Simulation summary

## phosphosilicate glass (PSG) with P:Si = 1:8 (Si32P4O74 model), reaction P=O + NH3 → P(NH2)-OH of one molecule with one P=O bond, at one 1.45 Å bond picked as typical, with the attacked P bonded to 4 O, and the double bond's O to 1 P, in the product
r²SCAN+rVV10 results
remark: the glass is a bond-switching model; other bonds change too
net Bader charge of the phosphorus atom under attack: 3.72 e
Bader charge of the double-bond O: -1.38 e
atoms-in-molecules (AIM) net charge of the molecule's nitrogen: -1.55 e
partial charge (Bader) on the transferred H: 0.65 e

## borophosphosilicate glass with three B and two P to 14 Si (modelled as Si28B6P4O75), reaction P-O + NH3 → P-NH2 + H-O of one molecule with one P-O bond, at one 1.56 Å bond picked as typical, with the attacked P bonded to 4 O, and the leaving O to 1 P and 1 Si at an angle of 151° to the bond, in the product
r²SCAN+rVV10 results
remark: the glass is a bond-switching model
net Bader charge of the phosphorus atom under attack: 3.71 e
AIM charge on the departing oxygen atom: -1.51 e
atoms-in-molecules (AIM) net charge of the molecule's nitrogen: -1.64 e
partial charge (Bader) on the transferred H: 0.70 e